First-principles data

Calculations on B at the Rh(111)/β-Si3N4(0001) coincidence interface (most stable site, solute coverage 1 atom per 1.56 nm², 25:3 coincidence cell, 30° rotation, Si3N4 strained 2% and 2%) with r2SCAN (remark: an idealized interface, with no sites tried inside the Si3N4) yield a r_min(B–N) measured from the solute of 1.40 Å, a net Bader charge of the B solute of 1.12 e and a boron solute atomic volume from Voronoi analysis of 10.1 Å3.